Calculations on SiHCl₂/Rh(211) with rev-vdW-DF2 (remark: some starts fell apart, so it may be short-lived) yield a smallest bond length between Cl of the adsorbate and Rh of the surface of 2.42 Å, a smallest bond length between Si of the adsorbate and Rh of the surface of 2.39 Å, a Cl–Si bond length in the adsorbate of 2.28 Å and a Si–H bond length in the adsorbate of 1.49 Å.